First-principles data

* vaesite (NiS2), Co(Ni) defect, 1 out of 8: revTPSS (remark: doubtful: it includes the strain energy of another functional's geometry) substitution energy -0.3 eV
* GeBi2Te4, Cd(Bi) defect in a sheet, +1% in-plane biaxial strain, 1 in 8 substituted: DFT (r2SCAN) largest spin moment on one atom 0.076 μB
* H4CdZnO4 (P2/m), free-standing 2D crystal, layer count 1: HSE06@PBE electron affinity 1.6 eV
* indium aluminum tin oxide InAlSn2O6 (R3), neutral V(In) defect, 40 atoms per supercell: DFT (PBEsol) calculated widest gap near the Fermi level 0.952 eV, calculated gap between filled and empty levels 0.000 eV
* CoNiSi2 (P21), (100) surface, 8.8 Å film: DFT (r2SCAN) calculated band gap 0.0 eV
* cadmium zinc telluride Cd2ZnTe3 (Cmc21): bond-order (force field) lowest optical phonon at the zone centre (negative if imaginary) 46.16 cm⁻¹
* CoPd3Ge2Si2 (Pm): DFT (PBE) density 8.026 g/cm³, mean distance to the nearest neighbour 2.405 Å, lattice constant a 5.624 Å, lattice constant b 3.448 Å, lattice constant c 6.184 Å, β of the conventional cell 90.26 °
* HfSi2N4 (Pm): MACE-MPA-0+D3(BJ) (machine-learned potential) volume 12 Å³/atom
* hexagonal GaS, free-standing 2D crystal, 4 monolayers: PBE+D3(BJ) ionization energy 5.8 eV; vs experiment: GaS (P63/mmc): ionisation energy = 6.5 eV
* hafnium titanium silicide HfTiSi2 (Pmc21): DFT (PBEsol) volume 16 Å³/atom
* titanium niobium nitride Ti2NbN3 (I4/mmm), (1 1 0) surface, t_film = 8.6 Å: DFT (PBEsol) surface energy 1.4 J/m2
* GeSi5N8 (Pm), C(N) defect (site 7 of 8), 1 out of 16: mBJ net spin moment of the cell 1 μB, largest spin moment on one atom 0.411 μB